Calculated properties

| crystal | space group | case | theory | ground-state Bader charge of Sr [e] |
|---|---|---|---|---|
| ZrHfO4 | Pc, no. 7 | defect pair of N replacing O and Sr replacing Hf, polar orthorhombic phase, Hf and Zr in alternate (001) planes, charge +1, on the O site with 2 Hf at 2.04 to 2.13 Å and 1 Zr at 2.17 Å, atom: Sr with 7 O at 2.27 to 2.81 Å and 1 N at 2.41 Å, part of the defect | DFT-r2SCAN | 1.59 |